First-principles data

Sr(OCN)$_{2}$ (Fdd2, orthorhombic) by PBE → magnetization M 0.00 μ_B/atom
KPtHfTe$_{3}$ (P2$_{1}$/m, monoclinic) by r²SCAN → magnetization M 0.00 μ_B/atom
Ba$_{2}$LaCuTe$_{4}$ (I-42d, tetragonal) by PBE → magnetization M 0.00 μ_B/atom
SnClF (Pnma) by r²SCAN → magnetization M 0.00 μ_B/atom
SrAu$_{2}$Ga$_{2}$ (Pmmn, orthorhombic) by r²SCAN → magnetization M 0.00 μ_B/atom
EuSnF$_{6}$ (Fm-3m, cubic) by r²SCAN (remark: the magnetic order is undecided) → magnetization M 0.88 μ_B/atom
LiGdO$_{2}$ (R-3m, rhombohedral) by r²SCAN → magnetization M 0.00 μ_B/atom
OsBe2 (P-62m) by r²SCAN → magnetization M 0.00 μ_B/atom
HgTaS2 (P-6m2) by r2SCAN+rVV10 → magnetization M 0.00 μ_B/atom
LuZr$_{3}$ (Pm-3m, cubic) by PBE → magnetization M 0.00 μ_B/atom
TaNb$_{4}$MoAl$_{2}$ (P-4m2, tetragonal) by r2SCAN+rVV10 → magnetization M 0.00 μ_B/atom
VCl$_{4}$ (P2/m, monoclinic) by r2SCAN+U+rVV10 (remark: the magnetic order is undecided) → magnetization M 0.20 μ_B/atom
Cs$_{6}$SbAs (R-3m, rhombohedral) by r2SCAN+rVV10 → magnetization M 0.00 μ_B/atom
KCr2O4 (C2/m) by PBE → magnetization M 0.71 μ_B/atom
Na$_{2}$W$_{2}$O$_{7}$ (Cm, monoclinic) by r2SCAN+U → magnetization M 0.00 μ_B/atom
TaSeS (R3m, rhombohedral) by r²SCAN (remark: the magnetic order is undecided) → magnetization M 0.24 μ_B/atom
UHf$_{3}$N$_{4}$ (I4/mmm, tetragonal) by r²SCAN (remark: the magnetic order is undecided) → magnetization M 0.00 μ_B/atom
Cs3Y2Br9 (P-3m1) by r2SCAN+rVV10 → magnetization M 0.00 μ_B/atom
LiVTc$_{2}$O$_{6}$ (P1, triclinic) by r2SCAN+U → magnetization M 0.00 μ_B/atom
MnFe2O4 (Cmcm) by r2SCAN+U+rVV10 → magnetization M 0.00 μ_B/atom [expt.: MnFe2O4 (Fd-3m): saturation moment per atom = 0.71 μB]
NaBePO4 (I-4) by HSE06 → magnetization M 0.00 μ_B/atom
Nb3IrB3 (C2/m) by PBE → magnetization M 0.00 μ_B/atom
Li$_{3}$O$_{3}$(O$_{2}$)$_{2}$ (Imm2, orthorhombic) by r²SCAN (remark: the magnetic order is undecided) → magnetization M 0.30 μ_B/atom
HfHO (P4/nmm, tetragonal) by r²SCAN → magnetization M 0.00 μ_B/atom
HfS$_{2}$Br$_{2}$ (C2/m, monoclinic) by r2SCAN+rVV10 → magnetization M 0.00 μ_B/atom
PaN2 (P-3m1) by PBEsol → magnetization M 0.00 μ_B/atom
Ca$_{2}$CoMnO$_{5}$ (Ima2, orthorhombic) by r2SCAN+U → magnetization M 0.00 μ_B/atom
Eu$_{2}$SF$_{2}$ (P-3m1, trigonal) by r²SCAN (remark: the magnetic order is undecided) → magnetization M 2.80 μ_B/atom
D019 MgCd$_{3}$ by r²SCAN → magnetization M 0.00 μ_B/atom
LiMgGaH6 (C2) by r²SCAN → magnetization M 0.00 μ_B/atom
LuHfRh2 (Fm-3m) by PBE → magnetization M 0.00 μ_B/atom
ThRe2C3 (Cmmm) by r²SCAN → magnetization M 0.00 μ_B/atom